Q: What does r2SCAN meta-GGA give for B2 Ca2 Pd1 Pt6 Sr1 (R-3m, #166)?
A: The field gradient Vzz (Pt) is -21.6 ×10²¹ V/m², the field gradient's asymmetry (Pt) is 0.39, the field gradient Vzz (B) is -0.24 ×10²¹ V/m², the quadrupole coupling size (B) is 0.234 MHz and the highest NQR line (B) is 0.117 MHz.